| formula | case | functional | min. Si-Si bond distance [angstrom] | maximum Si–Si bond length [angstrom] | Si(surface)-O(adsorbate) bond distance [angstrom] |
|---|---|---|---|---|---|
| adsorbate-free Si(100) with buckled Si-Si dimers in a p(2×2) arrangement | surface Si atom (bonded to 3 Si, and to O of the adsorbate; 0.4 Å below the adsorbate-free surface's top heavy atom) beside intact adsorbed hexafluoroacetylacetone (enol), coverage 0.85 per nm² | r²SCAN+rVV10 | 2.35 | 2.37 | 1.70 |